Computed values

compound; functional; hole barrier from the first layer into the second [eV]; calculated first layer's gap [eV]; calculated second layer's gap [eV]
SrGeO3–SrSn0.75Ti0.25O3 heterointerface on a (001) SrTiO3 substrate; a dielectric-dependent hybrid + SOC; 0.617; 2.206; 5.517
Ba0.5Pb0.5TiO3–KNb0.75Sb0.25O3 heterointerface on a (001) SrTiO3 substrate; a dielectric-dependent hybrid + SOC; 1.351; 2.465; 3.339